Simulation summary

Calculations on an I interstitial defect (Iᵢ) in W (Im3̄m) (p(I2) = 1 bar, compound formation neglected) with PBEsol on rescaled r2SCAN geometries (remark: not checked against measurements; the small cell strains the interstitial, raising its energy) yield a log₁₀ solubility of I (I/host atomic ratio) at 100 °C of -190.6, a log₁₀ solubility of I (I/host atomic ratio) at 400 °C of -107.6 and a log₁₀ solubility of I (I/host atomic ratio) at 800 °C of -69.1.